HfCr4Zn3 (P4/mmm)
functional: DFT-PBEsol
remark: not the ground state
DOS within ~0.2 eV of E_F: 0.911 states/eV per atom
spin polarisation of the electronic states near the Fermi level: -16.93 %
Hill shear modulus: 66.20 GPa
Young's modulus (Voigt–Reuss–Hill average): 166.4 GPa
elastic stiffness c11: 176.9 GPa
elastic stiffness c12: 95.39 GPa